When NiAg5Au2In16 in I222, #23 is calculated with SG4 (remark: doubtful: it includes the strain energy of another functional's geometry), the alloy formation enthalpy from the Ibam parent compounds Ag3AuIn8 and Ni3AuIn8 is 7.255 meV per atom. When the neutral point defect Y_Sc (site 1 of 3) in YSc3Cu4 in P4/mmm, #123 (pure-element reservoirs, 32-atom supercell) is calculated with PET-MAD-S 1.6 (machine-learned potential), the E_f is 0.3 eV. We ran r²SCAN+rVV10 on wolframite nickel tungstate(010) surface (d_slab = 11.2 Å) (remark: not the ground state) and found that its conduction band minimum below the vacuum level is 6.2 eV. When the point defect Cd_Fe in La2FeAlO6 in C2/m, #12 (1 in every 4 substituted) is calculated with PBEsol (remark: not the ground state; doubtful: two programs disagree under PBEsol), the total magnetization of the cell is 13.9 μ_B. We ran HSE06 on the point defect Ca_Sc (site 1 of 2) in Sc2TiO5 in Cmc21, #36 (1 in every 12 substituted) and found that its computed highest occupied to lowest unoccupied eigenvalue gap is 2.606 eV, its total magnetization of the cell is 1 μ_B and its max. atomic spin moment ms is 0.503 μ_B. When Er substituting for Si in α-quartz SiO2 in P3221 (1 in 9) is calculated with PBEsol, the total magnetization of the cell is 4 μ_B and the max. atomic spin moment ms is 3.077 μ_B. We ran r2SCAN on the point defect Al_Ni in nickel fluoride in Cmmm, #65 (1 in every 8 substituted) and found that its a-axis lattice constant is 6.607 angstrom, its cell length b is 6.527 angstrom, its c lattice constant is 3.064 angstrom, its average distance from the impurity site to the 6 nearest atoms is 1.824 angstrom and its relative change in volume per atom is 0.017 %. When Pd4GeSe8 in R-3m is calculated with r2SCAN, the a-axis lattice constant is 7.465 angstrom and the c lattice constant is 17.91 angstrom. When La3Rh2In3 in P-62m is calculated with vdW-DF3-opt1, the D(E) averaged from about 0.4 eV below to about 0.4 eV above EF is 0.728 states/eV per atom. When the point defect Sc_Sr in strontium zinc tungstate in I4/m, #87 (1 in every 6 substituted) is calculated with PBEsol, the total magnetization of the cell is 1 μ_B and the max. atomic spin moment ms is 0.175 μ_B. We ran BEEF-vdW on the (001) surface of MgTi4N5 in Immm (7.5 Å film) and found that its E_vac − EF is 3.5 eV. When a thin film exposing the (10-10) face of YPt2Sn (thickness t ≈ 12 Å) is calculated with HISS, the computed electronic band gap is 0.0 eV. We ran rVV10 on ScPt2Ge in Cmcm, #63 and found that its D(E) averaged from about 0.4 eV below to about 0.4 eV above EF is 0.316 states/eV per atom. We ran r2SCAN on Zn substituting for Tl (6-fold site) in Cs2Tl3Br5 in C2/m (1 in 9) and found that its substitution energy E_sub is 1.7 eV. When HgPb2Br4(110) surface in C2/m, #12 (d_slab = 12.7 Å) is calculated with r2SCAN, the computed electronic band gap is 2.3 eV. When BaCo2Ge2(100) surface in I4/mmm, #139 (d_slab = 5.9 Å) is calculated with r2SCAN, the computed electronic band gap is 0.0 eV. When a thin film exposing the (001) face of BaSnCuSe3 (film thickness ~9 Å, plane indexed on the ordered lattice) is calculated with PBEsol, the D(E) averaged from about 0.2 eV below to about 0.2 eV above EF is 0.584 states/eV per atom. When the neutral point defect Pt_Al in Zr3PtCu2Al3 in P31m, #157 (supercell of 27 atoms) is calculated with r2SCAN, the average outward breathing displacement of the defect's nearest neighbours is -0.007 angstrom and the maximum atomic displacement in the host lattice is 0.182 angstrom. When the point defect As_S (site 4 of 4) in TaSn3S8 in P-3m1, #164 (1 in every 24 substituted) is calculated with r²SCAN+D3(BJ), the a-axis lattice constant is 3.588 angstrom, the c lattice constant is 23.85 angstrom, the average distance from the impurity site to the 3 nearest atoms is 2.670 angstrom and the relative change in volume per atom is 0.367 %. When Bi substituting for Te in SrTeO3 in P21/c (1 in 8) is calculated with SOGGA11 (remark: doubtful: it includes the strain energy of another functional's geometry), the substitution energy E_sub is 1.9 eV. We ran r2SCAN on MnFe4Al3(110) surface in P4/mmm, #123 (d_slab = 6.0 Å) (remark: doubtful) and found that its E_vac − EF is 4.6 eV. We ran r2SCAN on Hf6InSb in Pm-3, #200 and found that its a-axis lattice constant is 5.558 angstrom. When the neutral point defect V_Zn (4-fold site) in Sr2Zn3InAl4 in P-4m2, #115 (supercell of 30 atoms) is calculated with r2SCAN, the average outward breathing displacement of the defect's nearest neighbours is 0.051 angstrom and the maximum atomic displacement in the host lattice is 0.111 angstrom. When TiNiCu2(100) surface in P4/nmm, #129 (d_slab = 9.2 Å) is calculated with LDA (remark: doubtful: it includes the strain energy of another functional's geometry), the E_surf is 2.5 J m⁻².